La₂RuAg (space group Amm2, No. 38) | r²SCAN | L* (CIELAB colour): 79 | a* (CIELAB colour): 0.00 | CIE 1976 b* coordinate: 3 | metric chroma C*ab: 3
CaBi₂F₁₁ (space group Ibam, No. 72) | r²SCAN | L* (CIELAB colour): 26 | a* (CIELAB colour): -4 | CIE 1976 b* coordinate: -11 | metric chroma C*ab: 12
Mg₃Pd₁₂Au (space group P4/mmm, No. 123) | r²SCAN | L* (CIELAB colour): 82 | a* (CIELAB colour): 3 | CIE 1976 b* coordinate: 0.00 | metric chroma C*ab: 3
SnAsTe₃ (space group R3m, No. 160) | r2SCAN+rVV10 | L* (CIELAB colour): 83 | a* (CIELAB colour): 2 | CIE 1976 b* coordinate: -6 | metric chroma C*ab: 6
Tb₂RuGe₂ (space group C2/m, No. 12) | r²SCAN | L* (CIELAB colour): 72 | a* (CIELAB colour): 3 | CIE 1976 b* coordinate: -1 | metric chroma C*ab: 3
BaNiAl4 (space group Pmma) | r²SCAN | L* (CIELAB colour): 78 | a* (CIELAB colour): -2 | CIE 1976 b* coordinate: -3 | metric chroma C*ab: 3
Co2NiZn (space group P4mm) | r²SCAN | L* (CIELAB colour): 85 | a* (CIELAB colour): 0.00 | CIE 1976 b* coordinate: 5 | metric chroma C*ab: 5
NbNi2B2 (space group I4/mmm) | r²SCAN | L* (CIELAB colour): 79 | a* (CIELAB colour): -2 | CIE 1976 b* coordinate: 9 | metric chroma C*ab: 10
FeRh₃Ga₂ (space group P3̄m1, No. 164) | r²SCAN | L* (CIELAB colour): 77 | a* (CIELAB colour): -1 | CIE 1976 b* coordinate: -3 | metric chroma C*ab: 3
Ba₂MgNiIn₆ (space group R3̄m, No. 166) | r²SCAN | L* (CIELAB colour): 83 | a* (CIELAB colour): 4 | CIE 1976 b* coordinate: 2 | metric chroma C*ab: 4
Y₈PtTe₄S₃ (space group R3̄m, No. 166) | r2SCAN+rVV10 | L* (CIELAB colour): 61 | a* (CIELAB colour): 9 | CIE 1976 b* coordinate: 7 | metric chroma C*ab: 11
Ti₄Mo₃Ni (space group Pmmm, No. 47) | r²SCAN | L* (CIELAB colour): 80 | a* (CIELAB colour): 2 | CIE 1976 b* coordinate: 2 | metric chroma C*ab: 3
PtAg₄Au (space group P4/mmm, No. 123) | r²SCAN | L* (CIELAB colour): 86 | a* (CIELAB colour): 2 | CIE 1976 b* coordinate: 10 | metric chroma C*ab: 10
Mg₈PdBi₂ (space group C2/m, No. 12) | r²SCAN | L* (CIELAB colour): 81 | a* (CIELAB colour): -1 | CIE 1976 b* coordinate: -4 | metric chroma C*ab: 4
Ca₄MgGa (space group C2/c, No. 15) | r²SCAN | L* (CIELAB colour): 85 | a* (CIELAB colour): -2 | CIE 1976 b* coordinate: 10 | metric chroma C*ab: 10
MoPt2Ge3 (space group Pmc21) | r²SCAN | L* (CIELAB colour): 75 | a* (CIELAB colour): 1 | CIE 1976 b* coordinate: 1 | metric chroma C*ab: 1